DFT results

Compound, Symmetry, System, Theory, Result
B20 NiSi, -, +1.2% axial strain in the [001] direction, HSE06 hybrid DFT, "density of states within about 0.2 eV of the Fermi energy 0.233 states/eV per atom; E(ε) − E(0) 0.159 meV/atom; σ (uniaxial, tension positive) -0.115 GPa"
inverse Heusler Fe2CoSi, F-43m, -, BEEF-vdW, density of states within about 0.2 eV of the Fermi energy 0.409 states/eV per atom; mean Fermi velocity ⟨v_F⟩ 4.065 10⁵ m/s; spin polarization around the Fermi energy 44.52 %; highest spin moment of any atom 2.651 μB
CaGeN, P4/nmm, -, HISS, density of states within about 0.2 eV of the Fermi energy 0.142 states/eV per atom
TaCrMn, Imma, -, DFT-LDA, density of states within about 0.2 eV of the Fermi energy 1.487 states/eV per atom; spin polarization around the Fermi energy 9.41 %; highest spin moment of any atom 0.615 μB